First-principles data

Compound; Symmetry; System; Theory; Remark; Result
monoclinic RhNi3Ge4; Pm, #6; neutral germanium vacancy (site 1 of 4), vs. pure elements, 32 atoms/cell; HSE06; doubtful: it includes the strain energy of another functional's geometry; ΔE_f 2.6 eV
orthorhombic V3Ru5; Pbam, #55; -; r2SCAN; -; "lattice parameter a 5.203 Å; b 10.06 Å; c 4.112 Å; density 10.15 g/cm3; mean nearest-neighbour distance 2.474 Å; smallest interatomic separation 2.419 Å"
monoclinic AgAsO3; C2/m, #12; -; HSE06; -; calculated band gap 1.9 eV
monoclinic ScCuSSe; C2/m, #12; -; r2SCAN; -; reciprocal of the direction-averaged inverse hole effective mass 0.371 m_0
VMo6; R-3m; (10-11) surface, 11.2 Å film; PBEsol; -; density of states within about 0.2 eV of the Fermi energy 0.670 states/eV per atom
trigonal BaMgAu2Al2; P-3m1, #164; (11-20) facet, 6.7 Å thick layer; PBEsol; -; surface energy per unit area 1.0 J/m2
triclinic SrMo6PS7; P1, #1; middle one of the dopant pairs; HSEsol; doubtful: the cells may differ in a second way, such as a distortion that only some of them made, so their differences needn't come from the stated change; density of states within about 0.4 eV of the Fermi energy 0.298 states/eV per atom
MnGaGe; I4/mmm; (001) surface, 17.2 Å film; r2SCAN; -; "density of states within about 0.2 eV of the Fermi energy 0.456 states/eV per atom; spin polarization around the Fermi energy -18.72 %; maximum atom-resolved spin moment 3.594 μB"
Au4In7Bi; P-43m; Zn substituting for In (site 1 of 3), 1 in 14; r2SCAN; -; "lattice parameter a 6.612 Å; average distance from the dopant site to its 4 nearest neighbors 2.836 Å; relative variation of the volume per atom -1.624 %"
W3Mo5; Im-3m; Fe substituting for Mo (next to 8 Mo), 1 in 20; PBEsol; -; "density of states within about 0.4 eV of the Fermi energy 0.612 states/eV per atom; spin polarization around the Fermi energy 3.47 %; maximum atom-resolved spin moment 2.483 μB"
orthorhombic CsRbNiBi2; Cmcm, #63; -; SCAN0; -; calculated band gap 1.7 eV
monoclinic LaAuOS; P2_1, #4; nitrogen incorporated on the oxygen sublattice (site 2 of 2), sublattice concentration 1/8; r2SCAN; doubtful: the cells may differ in a second way, such as a distortion that only some of them made, so their differences needn't come from the stated change; relative variation of the volume per atom 1.071 %